DFT results

## S3 Se1 Te1 Zn5 in R3m
PBEsol results
C33: 128.9 GPa
C44: 24.90 GPa
ν_VRH: 0.306
aggregate compressional wave velocity VP: 4.702 km/s
transverse sound velocity vt of the polycrystalline aggregate: 2.488 km/s
Debye temperature (elastic): 297.9 K

## silver gallium telluride (AgGaTe2) in I-42d, -1.5% uniaxial strain along [110]
GLLB-SC results
calculated band gap: 0.85 eV
observed: unstrained AgGaTe2 (chalcopyrite, I-42d): band gap = 1.32 eV (direct)

## Br1 Cl1 Ge1 H2 O2 Sr1 in Cm
r2SCAN results
formation energy per atom: -1.65 eV per atom

## Al1 B1 Ga2 N3 Sb1 in Pm, on the lattice of Ga2BAlN3As
BLYP results
calculated band gap: 0.00 eV

## As4 Ga1 In4 Sb1 in I-4m2, +0.75% biaxial strain in the (001) plane
r2SCAN results
strain-induced change in total energy: 0.773 meV atom⁻¹
⟨σ∥⟩ (tension positive): 0.578 GPa

## Pb4 S4 Se1 Sn1 in R-3m, +2% biaxial strain in the (0001) plane, other dimensions held
HSE06 results
calculated Eg (direct): 0.738 eV
strain-induced change in total energy: 8.051 meV atom⁻¹
⟨σ∥⟩ (tension positive): 2.319 GPa

## lead hafnate (PbHfO3) in R3m
r2SCAN results
lattice parameter a: 5.855 angstrom
lattice parameter c: 7.272 angstrom
ρ: 10.01 g/cc
mean nearest-neighbour distance: 2.109 angstrom

## Hg2Zn2STe3 in Pm, at 2 GPa
Stillinger-Weber (force field) results
average volume per atom: 27.4 A^3/atom